{"formula": "Ca3CoMnO6", "sg": "R-3c", "case": "neutral O vacancy, 44-atom cell", "xc": "DFT-PBEsol", "net spin moment of the cell [μB]": 24, "largest spin moment on one atom [μB]": 2.863}
{"formula": "Pt₂Sn₂TiSe₁₀", "sg": "No. 156", "case": "Sb incorporated on the Pt sublattice (site 1 of 2), 1 in 6", "xc": "rVV10", "remark": "doubtful", "net spin moment of the cell [μB]": 0.327, "largest spin moment on one atom [μB]": 0.023}
{"formula": "LiCd2GaS4", "sg": "I-42m", "case": "neutral Li vacancy, 32-atom cell", "xc": "DFT-PBEsol", "remark": "doubtful: the moment doesn't fit the electron count, so bands are partly filled on this k-mesh", "net spin moment of the cell [μB]": 0.849, "largest spin moment on one atom [μB]": 0.093}
{"formula": "V₂O₅", "sg": "No. 14", "case": "N incorporated on the O sublattice (site 3 of 3), 10% N", "xc": "MVS", "net spin moment of the cell [μB]": 0.997, "largest spin moment on one atom [μB]": 0.589}
{"formula": "NaK₃P₂O₆F₂", "sg": "No. 164", "case": "neutral P interstitial, 42-atom cell", "xc": "SCAN+rVV10", "net spin moment of the cell [μB]": 1, "largest spin moment on one atom [μB]": 0.146}
{"formula": "HfLaNO₂", "sg": "No. 24", "case": "neutral vacancy on the N sublattice, 30-atom cell", "xc": "DFT (r2SCAN)", "net spin moment of the cell [μB]": 1, "largest spin moment on one atom [μB]": 0.096}
{"formula": "ScSi₂TaO₈", "sg": "No. 82", "case": "neutral vacancy on the Si sublattice (site 1 of 2), 48-atom cell", "xc": "AM05", "net spin moment of the cell [μB]": 4.002, "largest spin moment on one atom [μB]": 0.612}
{"formula": "Ca₃SbBr₃", "sg": "No. 221", "case": "Sn incorporated on the Sb sublattice, 1 in 4", "xc": "DFT-PBEsol", "remark": "doubtful: the moment doesn't fit the electron count, so bands are partly filled on this k-mesh", "net spin moment of the cell [μB]": 0.778, "largest spin moment on one atom [μB]": 0.232}